Calculated properties

Crystal	Space group	Functional	Remark	Result
Ti<sub>2</sub>GaC (10-10) deposited on AgInSe<sub>2</sub> (101)	-	r2SCAN+rVV10	this method failed a lab check: work of separation	work per unit area to separate the interface into two free surfaces 1.44 J m⁻²
SrBiS<sub>2</sub>F	P4/nmm, No. 129	r2SCAN+rVV10	-	ρ 5.58 g/cm^3; E<sub>compound</sub> − E<sub>competing</sub> phases -6 meV/atom; cohesive energy per atom 4.33 eV per atom
R-3 ZnSnF6(01-12) on R-3m Ba3As2O8(0001)	-	r2SCAN+rVV10	-	work per unit area to separate the interface into two free surfaces 0.201 J m⁻²; closest atomic contact across the interface 2.80 Å; interface dipole barrier 0.810 eV
film of ZrS (001) on Ca<sub>2</sub>Si (100)	-	r2SCAN+rVV10 with HSE06 band edges	this method failed a lab check: a barrier's change between two metals on one substrate	Schottky barrier Φ<sub>n</sub> 0.776 eV; Schottky barrier Φ<sub>p</sub> -0.0997 eV